initially bare RuAl(110), after adsorbing 16.0 F per nm², removal of one surface atom as RuF5(g), 1.00 nm² cell | r²SCAN+rVV10 (remark: not checked against measurements; a rebuilt layer, which a real surface needn't reach; an upper bound; r2SCAN+rVV10's magnetism here may be an artefact) | E_removal (easiest site found, any ligands from the surface): 12.09 eV
gaseous InH2(NH3)⁺, singlet, cation of: amminedihydridoindium | ωB97X-D3(BJ) | indium–hydrogen distance (centre to ligand): 1.673 Å | r(In-N): 2.308 Å | angle subtended at In by two H atoms: 156 ° | angle subtended at In by H and N: 102 °
NH3 adsorbed on bare C(100)-(2×1), symmetric-dimer reconstruction, adsorbed as the whole molecule, 0.99 per square nanometre | r²SCAN+rVV10 (remark: this method missed its lab check) | adsorption energy, defined as E(adsorbate/surface) − E(surface) − E(free adsorbate): -1.02 eV
Te-substituted anatase TiO2 (3 Te on Ti sites per 8 formula units), single quasirandom P1 supercell at zero stress, a ≤ b along the ideal anatase axes, single-domain state at 0 K with strain held fixed | GGA-PBEsol (remark: the same calculation in r2SCAN+rVV10 missed its lab check; the anatase cell is partly reconstructed; the cell is polar, so this may be a frozen ferroelectric's response) | ⟨εs⟩: 34.6 | total (electronic + ionic) dielectric constant along a: 23.3 | b-axis static dielectric constant: 32.3 | εc(0): 48.1
reaction Cu(dmap)2* → Cu(CH3N(CH3)CH2CH(CH2)O)(dmap)* + H* on Al-terminated θ-CuAl2(001) precovered with 21.9 Cu per nm², 1.83 nm² cell, dmap: 1-dimethylamino-2-propoxide | optB88-vdW//rev-vdW-DF2 (remark: the same calculation in rev-vdW-DF2 missed its lab check on clean surfaces' barriers; the layer has a lower arrangement that the search missed; the barrier may be far too high, as the path may not begin at the reactant's lowest pose; the surface itself rearranges; the layer rearranges into a lower form than its reference; the layer is metastable) | apparent activation energy relative to the gas-phase reactant: -2.38 eV
polar o-phase (Pca21) Hf0.5Zr0.5O2 (011) film with 4 layers of metal ions and vacuum on both sides, polar axis along c, alternating Hf and Zr planes, 1 OH⁻ adsorbed on the positive surface and 1 H⁺ on the negative surface per 37 Å² cell | r²SCAN+rVV10 (remark: not checked against measurements; sensitive to the arrangement of H; the k-mesh can miss a band edge) | IP of the P+ surface: 7.10 eV | IP (P⁻ surface): 5.97 eV | electron affinity (EA) on the face with positive polarisation charge: 2.93 eV | electron affinity E_vac − EC on the side with negative bound polarization charge: 1.79 eV | calculated bandgap energy (counting any surface states): 4.2 eV
SiO2 with an underlying Si3N4 layer, O atom (bonded to 3 Si at 1.69 to 1.75 Å; 4.0 Å from the defect's centre; 0.4 Å into the amorphous SiO2 from the interface) at an O vacancy (charge +2; 2.7 Å into the amorphous SiO2 from the interface) in a stack | HSE (remark: one small model of the interface) | ground-state IAO charge of O: -0.87 e
gaseous TaF3(OH), name: trifluoro(hydroxo)tantalum | ωB97M-V//ωB97X-D3(BJ) | Ta 5d contribution to the orbital from which the electron is removed in vertical ionisation: 61 % | Ta 6s contribution to the orbital from which the electron is removed in vertical ionisation: 22 % | F 2p contribution to the orbital from which the electron is removed in vertical ionisation: 9 % | vacated-MO fraction outside the free atoms' occupied AO shells (vertical ionization): 5 % | root-mean-square radius of the orbital emptied on vertical ionisation: 1.4 Å